Simulation summary

* a-In-Zn-O (cation ratio In:Zn = 1:2), Zn atom (bonded to 4 O; 2.36 Å from the defect) at interstitial H (charge -1; as H on metal; nearest metals Zn at 1.6 Å, In at 2.2 Å, Zn at 2.4 Å, Zn at 3.1 Å and In at 3.3 Å): r2SCAN meta-GGA (remark: not checked against measurements; a learned potential made the glass; usually not the lowest form at this charge; without the cell's charged background, about 0.2 eV higher per unit of positive charge; with the core hole its sign may differ) Zn 1s binding energy shift without final-state effects, relative to the Zn average in the defect-free film -0.28 eV, initial-state ΔBE(Zn 1s) vs. the same atom without the defect -0.01 eV
* hydroxylated m-HfO2(-111) surface with terminal OH, bridging OH and H2O coverages of 2.3, 2.3 and 2.3 nm⁻², surface Hf atom (bonded to 6 O, and to Cl of the adsorbate; 1.9 Å below the adsorbate-free surface's top heavy atom; one of 2 alike) beside reacted SiCl4 (split into Cl3Si (on Hf and O) and Cl (with no bond to the surface)), at a coverage of 0.76/nm²: HSE06 ΔSCF on r²SCAN+rVV10 geometries (remark: its lab check passed, but had no case like this; other products may be lower; less sure for a transition metal in a compound) E_B(Hf 4f7/2) − E_B(substrate Hf 4f7/2) 0.28 eV
* hydroxylated monoclinic ZrO2(-111), with 4.5 bridging OH per nm², surface O atom (bonded to H and Zr; accepting an H bond from S; 0.4 Å above the adsorbate-free surface's top heavy atom) beside intact adsorbed BuSH, coverage 0.75 per nm²: r²SCAN on r²SCAN+rVV10 geometries (remark: at best metastable, as a reacted form is lower; a bond of the surface opens) ground-state partial charge on O from Bader analysis -1.28 e, Q_Bader of O (final state, incl. core-hole charge) -0.80 e
* a regular Si-Si bond with added O near the interface of SiO2 on Si0.75Ge0.25(001) strained to Si, 1.6 Å into the Si0.75Ge0.25 from interface 1: HISS (remark: one site in one model; shallow levels aren't counted) stable charge from the valence band maximum to the conduction band minimum of Si0.75Ge0.25 0.00 e
* HfSiO4 (space group I41/amd), Ti on Hf's site next to a vacancy of Hf, charge -1, spin 1/2, about C1 symmetry, nucleus: Si with 4 O at 1.63 Å, 3.41 Å from the atom with the most spin: DD-PBE0 on HSE06 geometries (remark: this charge is never the stable one) net unpaired spin inside the atomic Voronoi polyhedron -0.001 electrons
* β-Si3N4(0001) with surface densities of 6.0 nm⁻² for OH and 6.0 nm⁻² for NH, band of the antisymmetric Si-N stretch of NH bonded to two Si (mixed with the bend of OH bonded to Si; one mode per cell) at the reacting site after the step O-H* + HfCl4 → O-HfCl3* + HCl, supercell cross-section 1.5 nm²: DFT (PBEsol) (remark: not checked against measurements; the product may have lower forms) IR intensity per cell with the field normal to the surface 0.1 km/mol
* bare (110)-oriented NiAl surface, ordered monolayer of the phosphonic acid C10H6F17O3P (R-PO(OH)2 → RPO3* + H2, R = 1H,1H,2H,2H-perfluorodecyl), Γ = 3.46 molecules nm⁻², 2/cell: r²SCAN+rVV10 on rev-vdW-DF2 geometries (remark: this kind of calculation missed its lab check; such changes were mostly too negative) work function change upon coating 0.07 eV
* H-terminated Ge(100)-(2×1) (one H per dimer atom), ordered monolayer of the alkene C13H24 (Ge-H* + R-CH=CH2 → Ge-CH2CH2R*, R = undec-10-enyl), Γ = 3.13 molecules nm⁻², 1/cell: rev-vdW-DF2 number of gauche defects in the tails 0 per cell, avg. no. of bonds to substrate 1 per molecule, bond distance between the adsorbate C and the surface Ge 2.00 angstrom
* polar o-Hf0.5Zr0.5O2 with 6.25% of the cations replaced by Pr and 1.56% of the O sites left vacant as compensation, fully relaxed Hf15Zr15Pr2O63 supercell, one special quasi-random structure: HSE06 hybrid DFT (remark: not checked against measurements) unit-cell edge length a 5.286 angstrom, lattice constant b 5.071 angstrom, cell parameter c 5.113 angstrom
* Ta_Ti-doped cubic SrTiO3 (Pm-3m) at 6.25% Ti-site occupancy (1.0×10^21 cm^-3), periodically repeated neutral dopants, lattice constants fixed at the undoped r2SCAN values: r2SCAN meta-GGA (remark: not checked against measurements; forms that distort the whole host were lower) difference in Fermi level depth in the conduction band (with SOC minus without, undoped host, rigid bands, equal electron count) 0.010 eV
* a-Ga-Zn-O (cation ratio Ga:Zn = 1:1), Ga atom (bonded to 6 O; to 5 O without the defect; 2.49 Å from the defect) at interstitial H (charge -1; as a hydroxyl; nearest metals Zn at 2.2 Å, Zn at 2.3 Å, Ga at 2.4 Å, Ga at 2.5 Å and Zn at 2.6 Å): r2SCAN meta-GGA (remark: such values missed their lab check; a learned potential made the glass; metals trap two of the electrons; includes a lasting rearrangement of the glass) ⁷¹Ga quadrupole coupling constant (C_Q) -17.7 MHz, quadrupolar asymmetry parameter η_Q 0.74
* short-circuited W(110)/Hf0.5Zr0.5O2(001)/W(110) capacitor with a polar Pca2_1 film, N = 8 cation planes, ordered solid solution, bcc W coherently strained to the film, abrupt single-domain slab, P measured from cubic Fm-3m fluorite, one monolayer of Mo in place of the top electrode's first plane: PBEsol with a finer k-mesh on r²SCAN+rVV10 geometries (remark: not checked against measurements) E_up − E_down per unit area 0.15 J m⁻²
* amorphous In-Ga-Zn oxide (In:Ga:Zn = 5:1:3), Zn atom (bonded to 5 O; 3.78 Å from the defect) at two interstitial H from a split H2 (charge 0; as one H on metal and a hydroxyl; the metals nearest to either H are Zn at 1.7 Å, Zn at 2.0 Å, In at 2.5 Å, In at 2.6 Å and In at 2.6 Å): LAK on r²SCAN geometries (remark: such values missed their lab check; a learned potential made the glass) ⁶⁷Zn quadrupole coupling C_Q (eQV_zz/h) 10.4 MHz
* monoclinic (P21/c) ZrO2 with Y on 6.25% of the cation sites and H on 3.12% of the anion sites, stress-free, one quasi-random Zr30Y2O62H2 cell: r2SCAN meta-GGA (remark: not checked against measurements) min(a_pc, b_pc, c_pc) 5.175 angstrom, median of the three pseudocubic lattice parameters 5.221 angstrom, longest pseudocubic lattice parameter 5.352 angstrom
* V_O + Cl near the interface of amorphous Al2O3 on single-layer MoS2, in the amorphous Al2O3, 1.5 Å away from interface 1: HSE06+D3(BJ) (remark: one site in one model; shallow levels aren't counted) q (stable for all E_F in the 1L-MoS2 gap) 1 e
* non-crystalline GeSe2, one CO2 molecule: PBE0-D3(BJ) on r²SCAN+rVV10 geometries (remark: not checked against measurements; a learned potential made the glass; in some cells counted from a lower form of the glass) median over 5 cells of the minimum solution energy (relative to the free gas, negative if bound) -0.40 eV
* CH3OH* → CH2OH* + H* on Ru(10-15) at a DMBD precoverage of 1.2 nm⁻², 1.69 nm² cell, dmbd: 2,3-dimethylbutadiene: harmonic transition-state theory on RPBE//rev-vdW-DF2 (remark: any barrier to entering the layer is left out) log10 γ (reaction probability per gas-phase collision with the surface, no blocking by the layer, 300 °C) -6.1
* wurtzite AlN, Ti–Zr defect pair (Ti_{Al}–Zr_{Al}), ground-state configuration in each charge state: HSE06 hybrid DFT (remark: the spin is unsure; not checked against measurements) relaxation volume in charge state -1 with the Fermi level at the valence band maximum 14.0 Å^3, charge-state -1 relaxation volume, Fermi level pinned to the conduction band edge 7.0 Å^3, slope of defect formation energy vs. (001) biaxial tensile strain, charge state -1, Fermi level at VBM -547 meV/%, lowest slope of formation energy vs. tensile strain among defect orientations, uniaxial stress along [100], charge -1, Fermi level at the valence band maximum -214 meV/%, formation energy change per unit tensile strain under [100] uniaxial stress, highest value over orientations, q = -1, E_F at the valence band maximum -184 meV/%
* bare cubic TaN(100), distorted, C atom (bonded to 2 H, C and Ga; one of 2 alike) of intact adsorbed GaEt3, coverage 0.65 per nm²: r²SCAN on r²SCAN+rVV10 geometries (remark: the thin slab distorts; the surface is metastable, as it has a lower form; the hole is probably overscreened in this small cell) Q_Bader of C (final state, incl. core-hole charge) -1.16 e, adsorbate Bader electron gain in the core-hole state (overstates charge transfer) 0.36
* Al(CH3)F on Pt(111): rev-vdW-DF2 (remark: a bond is so stretched that an adsorbate may be little more than its pieces; some starts fell apart, so it may be short-lived) sum of net atomic Bader charges over the adsorbate 1.32 e, ΔΦ (after minus before adsorption) at one adsorbate per 1.29 nm² -0.06 eV, highest unscaled harmonic adsorbate frequency ω_max 3025 1/cm
* HfO2/SiO2 on Si(110), Hf atom (bonded to 6 O at 1.94 to 2.70 Å; 2.3 Å from the defect's centre; 1.4 Å into the amorphous HfO2 from the SiO2/HfO2 interface nearest the channel's upper face) at an O vacancy (charge +2; 0.6 Å into the amorphous SiO2 from the SiO2/HfO2 interface nearest the channel's upper face) in a stack: r²SCAN ΔSCF on HSE06 geometries (remark: atoms' shifts narrowly missed their lab check; one small model of the interface; includes a wider rearrangement of the stack; a final state kept from drawing electrons into an empty level; the frozen core made Hf's shifts 21% too large in test molecules) Hf 4f BE shift (reference: mean peak position inside the amorphous HfO2, defect absent) 1.02 eV
* C (space group Fd-3m), N on C's site next to interstitial H, charge +1, C3v symmetry, local vibrational mode: the only one, mainly a stretch of N-H: PBEsol at r²SCAN's lattice (remark: rough, as the stretch pulls hard on its neighbours) harmonic wavenumber 2679 1/cm
* F-43m AlP with [O_P] = 1.5×10²¹ cm⁻³ (6.25% of P sites), periodically repeated neutral impurity with 3m point symmetry, at the pure host's r2SCAN lattice constants, SOC not included: TASK on r²SCAN geometries (remark: not checked against measurements) CBM weight on O 1.7 %, E_c(minority spin) − E_c(majority spin) -0.083 eV
* a-In-Ga-O (cation ratio In:Ga = 2:1), O atom (bonded to 1 In and 2 Ga at 1.83 to 2.25 Å), quenched sample no. 8, free of defects: HSE06 on r²SCAN geometries (remark: such values missed their lab check; a learned potential made the glass) ¹⁷O quadrupolar coupling constant C_Q 5.70 MHz